Calculated properties

| formula | system | method | remark | aluminum-27 A-tensor principal value closest to zero [MHz] | aluminum-27 A-tensor principal value ranked second by magnitude [MHz] | largest-magnitude principal value of the ²⁷Al hyperfine tensor [MHz] |
|---|---|---|---|---|---|---|
| w-aluminium nitride | Zr at the Al position (Zr_Al), charge 0, spin 1/2, about Cs symmetry, nucleus: Al with 4 N at 1.87 to 1.92 Å, 2.95 Å from the atom with the most spin, mean of 2 alike | HSE06 | the isotropic part lacks core polarization | 4.02 | 5.49 | 6.03 |
| sapphire (aluminum(III) oxide) | Ca at the Al position next to F at the O position (Ca_Al–F_O), charge +1, spin 1/2, about C1 symmetry, nucleus: Al with 6 O at 1.80 to 2.03 Å, 2.0 Å from the atom with the most spin | HSE06 | the isotropic part lacks core polarization | -13.5 | -14.5 | -15.7 |